Calculated properties

Crystal  Symmetry  System  Method  Net magnetic moment [μB per atom]
MnIr3Al2  P-3m1  (10-10) surface, 11.0 Å film  DFT (PBEsol)  0.6